| compound | case | functional | result |
|---|---|---|---|
| second transition state in the aqueous cleavage of the Si-O bond of SiF3-OSiH3 (a cluster model of SiO2) by NH2OH (by its O) | 3 further explicit waters, etchant at 1 mol/L, associative path; at this point: H transfer | B3LYP-D4/C-PCM | d(Si–O) for the bond to the leaving group 1.634 Å; imaginary frequency magnitude 377 1/cm |
| first saddle point on the reaction path for Si–O bond breaking by water with H3PO4 assistance in the water-solvated SiO2 model cluster SiF3-OSiF3 | 3 further explicit waters, etchant at 1 mol/L, associative path; at this point: Si-O forms | B3LYP-D4/C-PCM | d(Si–O) for the bond to the leaving group 1.594 Å; imaginary frequency magnitude 38 1/cm; interatomic distance r(Si-O) for the developing bond 3.116 Å; ∠(forming bond, bond to LG) 71 ° |